| Compound | Symmetry | System | Theory | Remark | Formation energy [eV] |
|---|---|---|---|---|---|
| orthorhombic Sc2InN3 | Pmmm | neutral Sc-on-In antisite, 48-atom cell, from the pure elements | DFT-LDA | doubtful: it includes the strain energy of another functional's geometry | -4.92 |
| rhombohedral CdZn3Sn2O8 | R-3m | neutral O vacancy (next to 1 Sn and 3 Zn), 28-atom cell, from the pure elements | r2SCAN+D3(BJ) | - | 3.14 |